Simulation summary

crystal	symmetry	theory	remark	mixing enthalpy with respect to Cmmm TiP4 and Cmmm TiSb4 [meV/atom]
TiSb2P2	#38	vdW-DF-cx	doubtful: it includes the strain energy of another functional's geometry	30.38
TiSbP3	#6	GGA-PBEsol	doubtful: the cell and its end members may not have kept one structure	66.71